Computed values

Crystal, Case, Functional, Remark, Result
"Mo/o-Hf0.5Zr0.5O2/Mo stack in short circuit ((001)-oriented Pca2_1 film, (110)-oriented metal)", "8 cation planes thick, ordered alloy, bcc Mo strained to fit the film, abrupt single-domain model, polarization counted from cubic fluorite, with 1/6 O added for each outermost cation at its top interface", PBEsol on r2SCAN+rVV10 geometries, not checked against measurements, shift in the average of the top and bottom electron barriers on switching the polarization from down to up 0.09 eV; up-polarity energy with respect to down polarity -0.06 J/m²
a shorted capacitor of polar (Pca21) Hf0.5Zr0.5O2 (111) between Ru(0001) electrodes, "6 cation planes thick, ordered alloy, hcp Ru strained to fit the film, abrupt single-domain model, polarization counted from cubic fluorite, with Ta in place of all the outermost cations and 1/2 O added for each outermost cation at its top interface", LDA on r2SCAN+rVV10 geometries, not checked against measurements, shift in the average of the top and bottom electron barriers on switching the polarization from down to up -0.12 eV; up-polarity energy with respect to down polarity -0.50 J/m²
"W/o-Hf0.5Zr0.5O2/W stack in short circuit ((001)-oriented Pca2_1 film, (110)-oriented metal)", "8 cation planes thick, ordered alloy, bcc W strained to fit the film, abrupt single-domain model, polarization counted from cubic fluorite, with Al in place of all the outermost cations and 1/2 O removed for each outermost cation at its top interface", TASK on r2SCAN+rVV10 geometries, not checked against measurements, shift in the average of the top and bottom electron barriers on switching the polarization from down to up -0.77 eV